First-principles data

At the r2SCAN level, interstitial H in amorphous In-Hf-O with an In/Hf atomic ratio of 5/1 (155-atom sample no. 4, Fermi level at the conduction band minimum, against ½H2) (remark: a learned potential made the glass; not checked against measurements; includes a lasting rearrangement of the glass) shows a minimum E_form over sites (q = -1, hydroxyl next to 2 trapped electrons) of -0.67 eV.